DFT results

- CeGaO3(001) slab (No. 62), 8.1 Å film: PBEsol+SOC N(E) within ~0.2 eV of EF 1.496 states/eV per atom, maximum local spin moment 0.496 μ_B, largest orbital moment magnitude on any atom 0.861 μ_B
- ordered Hf1.5Zr1.5CN2 (No. 156), point defect V_Zr^{0} (site 3 of 3), 36-atom cell, from the pure elements: r²SCAN defect formation energy 4.79 eV